First-principles data

* BaAg2S2 in P-3m1: r²SCAN+rVV10 net spin moment 0.00 μB per atom
* B1 Br2 Sc1 Zr1 in R3m: rev-vdW-DF2 net spin moment 0.00 μB per atom
* ThSiN in R-3m: r²SCAN+D4 net spin moment 0.00 μB per atom
* Cu1 K1 Na2 O2 in I4mm: r2SCAN net spin moment 0.00 μB per atom
* Ge1 La1 Li1 in P-62m: PBE net spin moment 0.00 μB per atom
* SrAgBi in P63/mmc: PBEsol net spin moment 0.00 μB per atom
* Bi2 O1 S2 in P4/nmm: r²SCAN+rVV10 net spin moment 0.00 μB per atom
* Ba1 Cu4 Sr1 in P6/mmm: r2SCAN net spin moment 0.00 μB per atom
* As1 F1 K1 Sc1 in P4/mmm: r²SCAN+rVV10 net spin moment 0.00 μB per atom
* Ga1 Rh1 Y1 in Pnma: PBE net spin moment 0.00 μB per atom
* As4 Cs1 Ru4 Th1 in P4/mmm: PBE net spin moment 0.00 μB per atom
* sodium orthoantimonate in P2/c: r2SCAN net spin moment 0.00 μB per atom
* Ba4Zn2SiSb3 in Cm: PBEsol net spin moment 0.00 μB per atom
* Cs2Zn2O3 in C2/m: r2SCAN net spin moment 0.00 μB per atom
* Pd2TiAl in P63/mmc: r2SCAN net spin moment 0.00 μB per atom
* Ca1 Hf11 N16 Rb2 in P2/m: r2SCAN net spin moment 0.00 μB per atom